- C2H6TeSBr4 [P-1, No. 2]: HSE06 hybrid DFT calculated electronic band gap 2.59 eV
- Y3SbO7 [P-1, No. 2]: HSE06 hybrid DFT calculated electronic band gap 5.05 eV
- Ca3C3Br2 [Cmcm, No. 63]: HSE06 hybrid DFT calculated electronic band gap 1.97 eV
- NaTiSbO5 [C2/c, No. 15]: HSE06 hybrid DFT calculated electronic band gap 4.52 eV
- Ba3As4O [P2_1/c, No. 14]: HSE06 hybrid DFT calculated electronic band gap 0.97 eV
- La2ZnAs4 (lanthanum zinc arsenide) [P-4m2, No. 115]: r2SCAN meta-GGA calculated electronic band gap 0.00 eV
- KLiCoO3 (potassium lithium cobalt oxide) [Cmcm, No. 63]: HSE06 hybrid DFT calculated electronic band gap 1.93 eV
- YMgZn10 [Pmmm]: r2SCAN meta-GGA calculated electronic band gap 0.00 eV
- TiSe (titanium selenide) [Pnma, No. 62]: HSE06 hybrid DFT calculated electronic band gap 0.00 eV
- MgFeSn2O6 (magnesium iron tin oxide) [P1, No. 1]: HSE06 hybrid DFT calculated electronic band gap 1.63 eV
- RbGaSnF6 (rubidium gallium tin fluoride) [P3, No. 143]: r2SCAN meta-GGA calculated electronic band gap 5.04 eV
- C2O2N2Br2 [P2_12_12_1, No. 19]: HSE06 hybrid DFT calculated electronic band gap 4.13 eV